Task: estimate the r2SCAN meta-GGA result for the Nb-V-Mo compound Nb3VMo8 [Immm].
Answer: (ρλ)_max (worst transport axis) 9.77 ×10⁻¹⁶ Ω m²

Task: estimate the r2SCAN meta-GGA result for NaCuGa2Se4 (sodium copper gallium selenide) [I-4].
Answer: dNN(Ga–Se) 2.42 Å, dNN(Cu–Se) 2.47 Å and dNN(Na–Se) 2.73 Å

Task: estimate the r2SCAN+rVV10 result for the Y-Ga-Bi compound Y5GaBi2 [Pnma].
Answer: magnetic moment per atom 0.24 Bohr magnetons per atom

Q: What does r2SCAN meta-GGA give for La3Ir4Ge4 (lanthanum iridium germanide) [Immm]?
A: The elastic tensor component C44 is 44.6 GPa, the elastic tensor component C55 is 46.1 GPa and the elastic tensor component C66 is 66.5 GPa.

Task: estimate the r2SCAN meta-GGA result for SrY3V4O16 (strontium yttrium vanadium oxide) [P-4m2].
Answer: electronic density of states at the Fermi level N(EF) 0.33 per eV per atom

Q: What does r2SCAN + SOC give for NaNpO4 [Cmmm]?
A: The valence-band spin splitting Δv is 0.00 meV, the k-linear spin-splitting coefficient of the valence band is 0.00 eV Å, the CB spin splitting is 0.00 meV and the spin-splitting parameter α of the conduction band is 0.00 eV Å.

Q: What does r2SCAN meta-GGA give for the Co-Ir compound CoIr [C2/m]?
A: The mean atomic volume is 12.7 A^3/atom.

Task: estimate the r2SCAN meta-GGA result for VMnFeAl [F-43m].
Answer: heat of formation -0.25 eV/atom

Q: What does r2SCAN meta-GGA give for VCrAlC [P-6m2]?
A: The maximum spin moment within an atomic sphere is 1.40 μ_B and the stabilization energy of the best altermagnetic state over the best competing magnetic state is -137 meV per magnetic atom.

Task: estimate the r2SCAN meta-GGA result for Ag3CuF6 (silver copper fluoride) [P2_1/c].
Answer: mh* (5° from c*) 11 m₀, hole effective mass along the b axis 13 m₀ and valence-band hole effective mass at an angle of 5° to a 19 m₀

Q: What does r2SCAN meta-GGA give for Y3Rh2Ir7 [R-3m]?
A: The interband part of Im ε(ω) at a photon energy of 3 eV is 19 and the interband part of Im ε(ω) at a photon energy of 5 eV is 6.6.

Q: What does r2SCAN shifted to the HSE06 gap give for CrBON [Pmc2_1]?
A: The refractive index na at 589 nm is 3.24, the n (E ∥ b, λ = 589 nm) is 2.79 and the refractive index along the c axis at 589 nm is 3.24.

Task: estimate the r2SCAN+rVV10 result for Tl6AtBr5 [C2/m].
Answer: mean atomic volume 37.1 A^3/atom

Q: What does r2SCAN meta-GGA give for the Sr-Pt-Zn compound Sr2Pt2Zn [C2/c]?
A: The mean atomic volume is 23.5 A^3/atom.

Task: estimate the r2SCAN meta-GGA result for Ba6In2O (barium indium oxide) [Fm-3m].
Answer: shear modulus G 11.0 GPa, E-modulus 28.1 GPa, Poisson's ratio ν 0.28, ρ 5.01 g/cm3, bulk modulus under hydrostatic loading 21.4 GPa and AU 0.22

Q: What does r2SCAN meta-GGA give for La4TaN5 (lanthanum tantalum nitride) [I4]?
A: The small-sphere absorption in water over the 400–700 nm range is 8.1 μm²/μm³ and the small-sphere absorption in water over the 700–1350 nm range is 19 μm²/μm³.